{"formula": "clean Ru(0001)", "case": "bis(acetylacetonato)dicarbonylruthenium adsorbed on a full inhibitor layer of acetylacetone (enol) (bound by Hacac → C5H7O2* + ½ H2; 2.5 per nm²), 1.57 nm² cell", "xc": "transition-state theory on r2SCAN+rVV10", "remark": "not checked against measurements; the adsorbed precursor has a lower state, perhaps behind a barrier; the inhibitors move aside, over an unknown barrier; with estimated vibrations", "kB T² d ln k_des/dT for molecular desorption at 250 °C [eV]": 1.30, "log10 A (s⁻¹), molecular desorption, 250 °C": 20.4, "decadic logarithm of the molecular desorption rate constant in s⁻¹ at 150 °C": 4.9, "decadic logarithm of the molecular desorption rate constant in s⁻¹ at 250 °C": 7.8, "decadic logarithm of the molecular desorption rate constant in s⁻¹ at 350 °C": 9.8}